rev-vdW-DF2 predicts that the reaction RhCl(PF3)* → RhCl* + PF3* on Rh(211) (remark: this method missed its lab check) has an activation energy from the adsorbed reactant of 0.27 eV.

rev-vdW-DF2 predicts that Mo(N(CH3)2)4* → Mo(CH3NCH2)(N(CH3)2)3* + H* on B-precovered Mo(110) (24.0 B/nm²) (1.75 nm² cell) (remark: this method missed its lab check on clean surfaces' barriers; the search may have missed a lower arrangement of the layer) has an activation energy from the adsorbed reactant of 0.87 eV, an E_a of the reverse step, with the products adsorbed apart as the reference of 1.89 eV and an energy of the activated complex relative to the reactant in the gas phase of -3.49 eV.

rev-vdW-DF2 predicts that the reaction AlClI* → AlCl* + I* on Al/Sc-terminated Al3Sc(111) (remark: this method missed its lab check) has an activation energy from the adsorbed reactant of 0.03 eV.

r2SCAN+rVV10//rev-vdW-DF2 gives the breakup of a C6 chain into CCCC and C2 (all adsorbed) on the aluminum/cobalt-terminated (110) face of CoAl (chain-C6: a chain of bare carbon atoms) (remark: the same calculation in rev-vdW-DF2 missed its lab check; the barrier may be too low, as DFT didn't follow the whole path; the slab's lower magnetic state isn't used) an activation energy from the adsorbed reactant of 1.18 eV.

optB88-vdW//rev-vdW-DF2 predicts that H transfer from adsorbed CH2OH to the Si/Ti-terminated C54-TiSi2(131) surface (unit cell with a < b < c) to give HCHO* and H* (remark: the same calculation in rev-vdW-DF2 missed its lab check) has an activation energy from the adsorbed reactant of 0.51 eV.

optB88-vdW//rev-vdW-DF2 gives NbF5(ads) → NbF4(ads) + F(ads) on Si-terminated NbSi2(10-12) (remark: the same calculation in rev-vdW-DF2 missed its lab check) an activation energy from the adsorbed reactant of 0.01 eV and an energy of the activated complex relative to the reactant in the gas phase of -0.77 eV.

rev-vdW-DF2 predicts that Co(0001): BH2OC(CH3)(CHC(CH3)(O))* -> BHOC(CH3)(CHC(CH3)(O))* + H* (remark: this method missed its lab check) has an activation energy from the adsorbed reactant of 0.18 eV and an energy of the activated complex relative to the reactant in the gas phase of -1.47 eV.

RPBE//rev-vdW-DF2 gives the surface reaction RhH* → Rh* + H* on the Si-terminated MnP-type RhSi(011) surface (axes b < a < c) an activation energy from the adsorbed reactant of 0.56 eV.

optB88-vdW//rev-vdW-DF2 predicts that the reaction Ir(cod)* → Ir* + cod* on Al/Ir-terminated IrAl(110) (cod: 1,5-cyclooctadiene) (remark: the same calculation in rev-vdW-DF2 missed its lab check; a much lower path may exist; DFT didn't follow the whole path) has an activation energy from the adsorbed reactant of 2.52 eV.

rev-vdW-DF2 predicts that the cleavage of the N,N'-dimethylacetamidinate ligand from adsorbed AlH2(Me-amd) on Al/Rh-terminated RhAl(110) (both fragments remaining adsorbed) (Me-amd: N,N'-dimethylacetamidinate) (remark: this method missed its lab check; only an estimate, as no saddle converged; further bonds break past the saddle) has an activation energy from the adsorbed reactant of 1.92 eV and an energy of the activated complex relative to the reactant in the gas phase of -1.48 eV.

RPBE//rev-vdW-DF2 predicts that the surface reaction SiH3N(CH3)2_ads → N(CH3)2_ads + SiH3_ads on Mo5Si3(110), Si termination (remark: further bonds break past the saddle) has an activation energy from the adsorbed reactant of 0.64 eV and an energy of the activated complex relative to the reactant in the gas phase of 0.11 eV.

RPBE//rev-vdW-DF2 predicts that PtCl2* ⟶ PtCl* + Cl* at the Si-terminated (011) facet of PtSi (lattice constants b < a < c) (remark: the surface itself rearranges) has an activation energy from the adsorbed reactant of 0.53 eV.

optB88-vdW//rev-vdW-DF2 gives decomposition of adsorbed CHOH to adsorbed CH and adsorbed OH on N/Ti-terminated TiN(100) (remark: the same calculation in rev-vdW-DF2 missed its lab check) an activation energy from the adsorbed reactant of 0.27 eV.

RPBE//rev-vdW-DF2 gives the reaction RuO(PhEt)* → Ru(PhEt)* + O* on Ru(0001) (PhEt: ethylbenzene) an activation energy from the adsorbed reactant of 0.21 eV.

rev-vdW-DF2 gives transfer of one I atom from adsorbed cyclo[CH(SiI2)CHCHCHCH] to the surface, giving cyclo[CH(SiI)CHCHCHCH]*, on the silicon-terminated (10-12) facet of TaSi2 (remark: this method missed its lab check; the surface itself rearranges) an activation energy from the adsorbed reactant of 0.22 eV.

rev-vdW-DF2 predicts that chlorine transfer from adsorbed Ta(NH2)Cl2 to the N-terminated ε-TaN(10-11) surface to form adsorbed Ta(NH2)Cl (remark: this method missed its lab check) has an activation energy from the adsorbed reactant of 0.15 eV.

r2SCAN+rVV10//rev-vdW-DF2 gives the reaction TiCpCl3* → TiCl3* + (Cp)* on Si-terminated TiSi(210) (axes b < c < a) (remark: the same calculation in rev-vdW-DF2 missed its lab check; DFT didn't follow the whole path) an activation energy from the adsorbed reactant of 0.85 eV and an energy of the activated complex relative to the reactant in the gas phase of -1.24 eV.

r2SCAN+rVV10//rev-vdW-DF2 predicts that the dissociation of CHCHCC* into CHCHC* and C* on Mo/N-terminated β-Mo2N(001) (remark: the same calculation in rev-vdW-DF2 missed its lab check; a much lower path may exist) has an activation energy from the adsorbed reactant of 1.29 eV.

r2SCAN+rVV10//rev-vdW-DF2 predicts that scission of Ni(CH2CHCH2)2* into Ni(CH2CHCH2)(CH2CCH2)* and H* on the (100) face of the δ phase of Ni2Si terminated by Ni (axes b < a < c) (remark: the same calculation in rev-vdW-DF2 missed its lab check) has an activation energy from the adsorbed reactant of 0.80 eV and an energy of the activated complex relative to the reactant in the gas phase of -2.40 eV.

r2SCAN+rVV10//rev-vdW-DF2 predicts that the reaction Al(N(CH3)2)2* → Al(N(CH3)2)* + N(CH3)2* on Al-terminated RuAl(100) (remark: the same calculation in rev-vdW-DF2 missed its lab check) has an activation energy from the adsorbed reactant of 1.16 eV.

rev-vdW-DF2 gives SiH2CH3* dissociation to SiHCH3* + H* on the CoSi(100) surface exposing both Co and Si (remark: this method missed its lab check) an activation energy from the adsorbed reactant of 0.13 eV.

RPBE//rev-vdW-DF2 predicts that scission of AlH3Cl* into AlH3* and Cl* on γ-TiAl(110) terminated by Al (remark: a bond is so stretched that an adsorbate may be little more than its pieces; the saddle has no imaginary mode on a rigid slab) has an activation energy from the adsorbed reactant of 0.79 eV.

optB88-vdW//rev-vdW-DF2 predicts that the loss of one Cl atom from adsorbed Al(CH3)2Cl to the Cu(111) surface, leaving Al(CH3)2* and Cl* (remark: the same calculation in rev-vdW-DF2 missed its lab check) has an activation energy from the adsorbed reactant of 0.31 eV and an energy of the activated complex relative to the reactant in the gas phase of -0.77 eV.

rev-vdW-DF2 gives the reaction SiClF3* → SiClF2* + F* on Ni/Si-terminated NiSi(111) (remark: this method missed its lab check; the saddle is mainly another motion than the bond's breaking) an activation energy from the adsorbed reactant of 0.67 eV and an energy of the activated complex relative to the reactant in the gas phase of 0.38 eV.

RPBE//rev-vdW-DF2 predicts that dissociation of adsorbed H2 into 2 adsorbed H atoms on Si/Ti-terminated Ti5Si3(0001) (remark: the program warned about an electronic state; its magnetic state may differ from rev-vdW-DF2's; the saddle is mainly another motion than the bond's breaking) has an activation energy from the adsorbed reactant of 0.12 eV.

rev-vdW-DF2 predicts that dissociation of adsorbed Al(CH3)2ClI into Al(CH3)2Cl* and I* on Al-terminated θ-CuAl2(001) (remark: this method missed its lab check; the saddle has no imaginary mode on a rigid slab) has an activation energy from the adsorbed reactant of 0.07 eV.

optB88-vdW//rev-vdW-DF2 gives the reaction Ru(chd)(CO)3* → Ru(CO)3* + chd* on Ru/Si-terminated CsCl-type RuSi(110) (chd: 1,3-cyclohexadiene) (remark: the same calculation in rev-vdW-DF2 missed its lab check; the path may rise further; only an estimate, as no saddle converged) an activation energy from the adsorbed reactant of 0.27 eV and an energy of the activated complex relative to the reactant in the gas phase of -0.46 eV.

r2SCAN+rVV10//rev-vdW-DF2 predicts that CCHCHC(C)C* dissociation into CCHCHCC* and C* on Ir(211) (remark: the same calculation in rev-vdW-DF2 missed its lab check) has an activation energy from the adsorbed reactant of 1.54 eV.

optB88-vdW//rev-vdW-DF2 predicts that the reaction SiHN(C(CH3)(NCH3))(CH3)* → SiN(C(CH3)(NCH3))(CH3)* + H* on Sc/Si-terminated ScSi(010) (axes c < a < b) (remark: the same calculation in rev-vdW-DF2 missed its lab check; the program warned about an electronic state) has an activation energy from the adsorbed reactant of 0.42 eV.

rev-vdW-DF2 predicts that the reaction AlH2(dmap)* → AlH2* + dmap* on Al/Ni-terminated NiAl(110) (dmap: 1-dimethylamino-2-propoxide) (remark: this method missed its lab check; only an estimate, as no saddle converged) has an activation energy from the adsorbed reactant of 1.59 eV and an energy of the activated complex relative to the reactant in the gas phase of -0.59 eV.

rev-vdW-DF2 predicts that the elementary step *HF → *F + *H on the Si-terminated tetragonal MoSi2(112) surface (remark: this method missed its lab check; the surface itself rearranges) has an activation energy from the adsorbed reactant of 0.35 eV and an energy of the activated complex relative to the reactant in the gas phase of 0.08 eV.

r2SCAN+rVV10//rev-vdW-DF2 predicts that the surface reaction Al(CH3)I2_ads → AlI2_ads + CH3_ads on Al3Ti(110), Al termination (remark: the same calculation in rev-vdW-DF2 missed its lab check) has an activation energy from the adsorbed reactant of 0.30 eV and an energy of the activated complex relative to the reactant in the gas phase of -1.80 eV.